DFT (PBEsol) gives monoclinic NiPdSi₂ [#11] ((001) plane strained biaxially by +0.75%) a density of states N(E) averaged over approximately E_F ± 0.2 eV of 0.300 states/eV per atom, an energy relative to the unstrained structure of 1.083 meV/atom and an average in-plane normal stress (+ tensile, − compressive) of 1.906 GPa. DFT (PBEsol) gives CoNiCu2 [Pmm2] (+2% uniaxial strain along [100]) a density of states N(E) averaged over approximately E_F ± 0.2 eV of 0.923 states/eV per atom, an electron spin polarization in an energy window around E_F of -56.18 % and a maximum local spin moment of 1.679 μ_B. r2SCAN meta-GGA gives rhombohedral Ti₂CSi [#166] (P = 2 GPa) a density of states N(E) averaged over approximately E_F ± 0.2 eV of 0.435 states/eV per atom and a mean Fermi speed of 4.252 10⁵ m/s. DFT (PBEsol) gives monoclinic BaSb₂ [#11] (remark: doubtful) a density of states N(E) averaged over approximately E_F ± 0.2 eV of 0.137 states/eV per atom. SCAN predicts that monoclinic NiSbTe₄ [#10] (+1.6% (010) biaxial strain, out-of-plane dimension fixed) has a density of states N(E) averaged over approximately E_F ± 0.2 eV of 0.569 states/eV per atom. DFT (PBEsol) gives α-elemental iron ((001) plane strained biaxially by -3%) a density of states N(E) averaged over approximately E_F ± 0.2 eV of 0.976 states/eV per atom, a mean Fermi speed of 3.967 10⁵ m/s, an electron spin polarization in an energy window around E_F of 43.98 % and a maximum local spin moment of 2.173 μ_B. Experiment gives unstrained Fe (bcc, Im-3m) an ordered moment of 2.22 μB (for Fe, polarised neutron diffraction). DFT (PBEsol) predicts that antiperovskite Co₃ZnC (using the MgCo₃C cell parameters) has a density of states N(E) averaged over approximately E_F ± 0.2 eV of 0.846 states/eV per atom, an electron spin polarization in an energy window around E_F of -58.50 % and a maximum local spin moment of 0.387 μ_B. DFT (PBE) predicts that rhombohedral NbTi₂Hf₂N₅ [#160] ((0001) plane strained biaxially by -0.5%) has a density of states N(E) averaged over approximately E_F ± 0.2 eV of 0.367 states/eV per atom, an energy relative to the unstrained structure of 0.753 meV/atom and an average in-plane normal stress (+ tensile, − compressive) of -2.302 GPa. DFT (PBE) gives tetragonal TiNbPb₂O₆ [#123] ((110) plane strained biaxially by +3.6%) (remark: doubtful: the k-mesh, or the interpolation on it, may be too coarse) a density of states N(E) averaged over approximately E_F ± 0.2 eV of 0.244 states/eV per atom. DFT (PBE) predicts that tetragonal Y₄Sb₂O [#139] (using the Lu₄Sb₂O cell parameters) has a density of states N(E) averaged over approximately E_F ± 0.2 eV of 0.452 states/eV per atom. DFT (PBE) gives cubic AlMn₃C [#221] a density of states N(E) averaged over approximately E_F ± 0.2 eV of 0.758 states/eV per atom, an electron spin polarization in an energy window around E_F of -41.74 %, a maximum local spin moment of 1.346 μ_B, a ħω_p (directional average) of 3.378 eV and a mean ρ_0 × λ over crystal directions of 11.65 10⁻¹⁶ Ω m². Measurements on AlMn3C (Pm-3m) find an ordered moment of 1.25 μB (perovskite type, for Mn). LDA (VWN) gives YCd3 [Fm-3m] (at 3 GPa) a density of states N(E) averaged over approximately E_F ± 0.2 eV of 0.325 states/eV per atom and a mean Fermi speed of 8.326 10⁵ m/s. r2SCAN meta-GGA predicts that a two-dimensional (2D) nanosheet of LaCeTe₆ (biaxially strained in plane by -0.5%) (remark: doubtful) has a density of states N(E) averaged over approximately E_F ± 0.2 eV of 0.325 states/eV per atom, an electron spin polarization in an energy window around E_F of 44.15 % and a maximum local spin moment of 0.873 μ_B. DFT (PBEsol) predicts that rhombohedral Ni₂CoFe₂ [#166] has a density of states N(E) averaged over approximately E_F ± 0.2 eV of 1.222 states/eV per atom, an electron spin polarization in an energy window around E_F of -48.27 % and a maximum local spin moment of 2.383 μ_B. DFT (PBEsol) predicts that rhombohedral OsNbLi₂N₆ [#148] (using the Li₂NbOsO₆ cell parameters) has a density of states N(E) averaged over approximately E_F ± 0.2 eV of 0.878 states/eV per atom. SCAN gives cubic AlAgPdTi [#216] a density of states N(E) averaged over approximately E_F ± 0.2 eV of 0.497 states/eV per atom and a mean Fermi speed of 2.528 10⁵ m/s. optB86b-vdW predicts that cubic NbSrO₃ (remark: doubtful) has a density of states N(E) averaged over approximately E_F ± 0.2 eV of 0.252 states/eV per atom. DFT (PBE) predicts that monoclinic Ni₃CoSiGe₃ [#6] has a density of states N(E) averaged over approximately E_F ± 0.2 eV of 0.330 states/eV per atom. PW91 predicts that a two-dimensional (2D) nanosheet of Ta₂PdS₅Se (uniaxial strain of +2% parallel to the shortest primitive vector) has a density of states N(E) averaged over approximately E_F ± 0.2 eV of 0.161 states/eV per atom. RPBE gives orthorhombic MoTaN₂ [#25] a density of states N(E) averaged over approximately E_F ± 0.2 eV of 0.408 states/eV per atom and a mean Fermi speed of 4.235 10⁵ m/s. DFT-LDA predicts that tetragonal AlTlBi₂O₆ [#123] (remark: doubtful) has a density of states N(E) averaged over approximately E_F ± 0.2 eV of 0.096 states/eV per atom. DFT-LDA gives a sheet of TiSSe a density of states N(E) averaged over approximately E_F ± 0.2 eV of 0.275 states/eV per atom and an average in-plane Young's modulus of the sheet of 71.34 N/m. PBE+D4 predicts that hexagonal LiMg₇ [#187] ((0001) plane strained biaxially by -1%) has a density of states N(E) averaged over approximately E_F ± 0.2 eV of 0.389 states/eV per atom, an energy relative to the unstrained structure of 1.197 meV/atom and an average in-plane normal stress (+ tensile, − compressive) of -0.836 GPa. vdW-DF-cx predicts that orthorhombic NbZrSi₂ [#47] (remark: doubtful: the k-mesh, or the interpolation on it, may be too coarse) has a density of states N(E) averaged over approximately E_F ± 0.2 eV of 0.565 states/eV per atom. DFT (PBE) gives hexagonal Pb₂Ni₃La [#191] (using the LaRu₃Pb₂ cell parameters) a density of states N(E) averaged over approximately E_F ± 0.2 eV of 1.167 states/eV per atom and a maximum local spin moment of 0.000 μ_B. DFT (PBE) predicts that trigonal Fe₂NCl [#156] has a density of states N(E) averaged over approximately E_F ± 0.2 eV of 0.672 states/eV per atom, a mean Fermi speed of 2.304 10⁵ m/s, an electron spin polarization in an energy window around E_F of -3.11 % and a maximum local spin moment of 2.715 μ_B. DFT-LDA predicts that hexagonal ZrCa₃CAs₂ [#187] has a density of states N(E) averaged over approximately E_F ± 0.2 eV of 0.416 states/eV per atom. r2SCAN meta-GGA predicts that tetragonal GaPbMn₆C₂ [#123] has a density of states N(E) averaged over approximately E_F ± 0.2 eV of 0.583 states/eV per atom, an electron spin polarization in an energy window around E_F of -18.60 % and a maximum local spin moment of 3.273 μ_B. DFT (PBE) predicts that hexagonal V₃ScAs₅ [#189] (P = 6 GPa) has a density of states N(E) averaged over approximately E_F ± 0.2 eV of 0.715 states/eV per atom, an electron spin polarization in an energy window around E_F of 26.45 % and a maximum local spin moment of 0.756 μ_B. r2SCAN meta-GGA gives NbReS3Te [P3m1] a density of states N(E) averaged over approximately E_F ± 0.2 eV of 0.880 states/eV per atom. RPBE gives cubic ZrNi [#221] a density of states N(E) averaged over approximately E_F ± 0.2 eV of 1.126 states/eV per atom and a mean Fermi speed of 4.416 10⁵ m/s. MS2 predicts that monoclinic Al₆MoTi [#12] has a density of states N(E) averaged over approximately E_F ± 0.2 eV of 0.204 states/eV per atom.